First-principles data

| Compound | Space group | Case | Theory | Harmonic average of the effective mass of holes over crystal directions [m₀] | E(ε) − E(0) [meV/atom] | Average of the two in-plane principal stresses (tension taken as positive) [GPa] |
|---|---|---|---|---|---|---|
| LaPbAlTiO6 | P4_2/mmc, tetragonal | -2% biaxial strain parallel to (001) | DFT (r2SCAN) | 0.759 | 11.26 | -7.821 |